{"formula": "[Hf(C4H4O5)(H2O)5]²⁺ in aqueous solution", "case": "dodecahedral, singlet, ligand bound by 1 alcohol O and 2 carboxyl O, protonated at carboxyl O; ligand, in any protonation state: L-malate", "xc": "B3LYP-D4/C-PCM with no outer waters", "bond length from Hf to the ligand's alcohol O [Å]": 2.012, "shortest bond length from Hf to the ligand's carboxyl O [Å]": 2.160, "longest bond length from Hf to the ligand's carboxyl O [Å]": 2.296, "shortest bond length from Hf to water [Å]": 2.234, "longest bond length from Hf to water [Å]": 2.343}